At the r²SCAN level, bcc W(100) roughened by 0.25 monolayer of its own atoms on random lattice sites (averaged over 2 independent structures, in-plane cell area 161 Å²) (remark: not checked against measurements; the bare face reconstructs in this cell) shows a fraction of reflected electrons that keep their in-plane wavevector of 0.44 and a fraction of electrons reflected into another band of 0.41.
At the RPBE//rev-vdW-DF2 level, CH3NCH adsorbed on the (100) facet of RuAl with Al as the terminating layer (remark: the same calculation in rev-vdW-DF2 missed its lab check) shows a formation energy (against CH4(g), NH3(g) and H2(g)) of 2.56 eV.
At the r2SCAN-D4//ωB97X-D3(BJ) level, the reaction PdI2(g) + e⁻ → PdI⁻(g) + I(g) (remark: not checked against measurements) shows a thermochemical threshold energy at 0 K of -0.34 eV.
According to rev-vdW-DF2, the reaction Co(tmeda)Cl2* + Al* → Co(tmeda)Cl* + AlCl* on Al/Co-terminated CoAl(110) (tmeda: tetramethylethylenediamine) (remark: this method missed its lab check; the path may rise further; only an estimate, as no saddle converged; further bonds break past the saddle) has an activation barrier from the separately adsorbed reactants of 0.71 eV.
According to r2SCAN+rVV10//rev-vdW-DF2, the reaction TiI4* + AlH3* → AlH3I* + TiI3* on Al-terminated Al3Ti(110) (remark: the same calculation in rev-vdW-DF2 missed its lab check; may include the slab's own magnetism; no saddle was found on the path) has an energy of the proposed path's top above the separately adsorbed reactants of 0.53 eV.
According to ωB97M-V//ωB97X-D3(BJ), the reaction La(OH)(g) + e⁻ → La⁺(g) + OH(g) + 2e⁻ (remark: not checked against measurements; an atom's spin-orbit lowering may be too small) has a thermochemical threshold energy at 0 K of 10.89 eV.
According to r2SCAN+rVV10, O_S defect in a free-standing 2H-MoS2 monolayer (remark: not checked against measurements) has a formation energy when neutral (from O2 gas and α-S) of -1.34 eV.
At the DD-PBE0 on r2SCAN+rVV10 geometries level, anatase TiO2 co-doped with 1 Sr and 2 Ta on Ti sites per 8 formula units (most stable arrangement identified, P1 cell fully relaxed at 0 GPa) (remark: not checked against measurements) shows a theoretical band gap of 3.79 eV.
According to rev-vdW-DF2 with HSE06 band edges, Sn_Al in ordered Sc0.125Al0.875N (Cm, No. 8) (alloy with ordered site occupancy, 2a crystallographic site with 4 adjacent nitrogen atoms, 1.91 Å away on average, μ_i set to the energy per atom of each pure element) (remark: not checked against measurements) has a formation energy with Fermi level in mid gap of 3.88 eV and a most stable charge with Fermi level in mid gap of 1 e.
At the r2SCAN ΔSCF on r2SCAN+rVV10 geometries level, a Si atom (in Cl2Si; bonded to 2 Cl, and to 2 O of the surface) of the adsorbed product of the step O-H* + O-SiCl3* → (O)2SiCl2* + HCl (earlier: SiCl4 binds at O-H and loses Cl as HCl) on amorphous SiO2 surface with OH at an areal density of 4.1 nm⁻² (coverage 0.69 × 10¹⁴ cm⁻²) (remark: not checked against measurements; one small patch, and a learned potential made the glass; the surface is metastable, as it has a lower form; the product may have lower forms) shows a core-level Si 2p3/2 binding-energy shift (relative to Si bonded to 4 Cl in gaseous SiCl4) of -0.67 eV, an initial-state part of the Si 2p3/2 shift (relative to Si bonded to 4 Cl in gaseous SiCl4) of -0.34 eV and a final-state (screening) part of the Si 2p3/2 shift (relative to Si bonded to 4 Cl in gaseous SiCl4) of -0.33 eV.
At the r2SCAN on r2SCAN+rVV10 geometries level, a surface Si atom (bonded to 4 Ti and Si, and to Al of the adsorbate; level with the adsorbate-free surface's top heavy atom) beside intact adsorbed AlEt3 on clean (001)-oriented C54 TiSi2 surface (coverage 0.64 × 10¹⁴ cm⁻²) (remark: the thin slab distorts; the surface is metastable, as it has a lower form) shows a Bader charge of Si (ground state) of -0.95 e and a Bader charge of Si (with the core hole, counting its charge) of -1.33 e.
According to GGA-PBEsol, a 6-atom tungsten cluster supported on bare β-Si3N4(0001) (adsorbed without reacting with the surface) (remark: the same calculation in r2SCAN+rVV10 missed its lab check; rests on an intact structure that is metastable against reacting with the surface; the surface is metastable, as it has a lower form; the flat form isn't level) has an energy of the heaped or upright form less the flat-lying form of -0.55 eV.